DFT results

## NaO [Immm], (010) surface, 4.8 Å film
DFT (LDA) results
ionization potential: 3.78 eV

## scandium oxyiodide (ScOI), S_O center (site 2 of 2) in a sheet, 1-in-8 replacement
DFT-PBEsol results
remark: doubtful
ionization potential: 5.85 eV

## AgMnO4 [P21/c], (010) surface, 4.2 Å film
DFT-r2SCAN results
ionization potential: 6.93 eV

## (010) monoclinic TlAuI6 surface [C2/m], d_slab = 11.2 Å
optB88-vdW results
ionization potential: 6.06 eV

## (11-20) rhombohedral In5NAs3Sb surface [R3m], d_slab = 4.2 Å
SG4 results
ionization potential: 5.11 eV

## Na2TlAs [P21/m], (010) surface, 6.8 Å film
DFT-r2SCAN results
ionization potential: 3.66 eV

## (110) NaCl-type strontium sulphide surface, d_slab = 10.6 Å
DFT-HSE06 results
ionization potential: 4.59 eV

## barium thioaluminate (BaAl2S4), (100) film, ca. 8 Å thick, in the ordered crystal's own setting, outermost S sites occupied by O
HISS results
ionization potential: 6.75 eV

## (110) orthorhombic Ba4P2O surface [Cmce], d_slab = 9.7 Å
DFT-HSE06 results
ionization potential: 2.74 eV

## (010) monoclinic MgCd4SeTe4 surface [Cm], d_slab = 4.5 Å
TM results
ionization potential: 5.63 eV

## orthorhombic cesium fluoroborate (CsBF4) [Pnma], (010) slab, d_slab = 8.7 Å
vdW-DF3-opt1 results
ionization potential: 8.44 eV

## HgGa2Se2, (010) film, ~9 Å slab cut parallel to {11-20} of the hexagonal parent structure, with Te occupying the outermost Se sites
DFT (LDA) results
ionization potential: 4.87 eV

## (001) monoclinic Y2OS2 surface [P2_1/c], d_slab = 13.4 Å
DFT-HSE06 results
ionization potential: 6.69 eV

## (11-20) trigonal HgZn3Se4 surface [P3m1], d_slab = 6.1 Å
DFT-HSE06 results
ionization potential: 6.35 eV

## (100) tetragonal potassium tetrahydroborate surface, d_slab = 7.0 Å
DFT (LDA) results
ionization potential: 6.46 eV

## (100) tetragonal SrCaSb surface [I4/mmm], d_slab = 4.8 Å
TASK results
ionization potential: 2.31 eV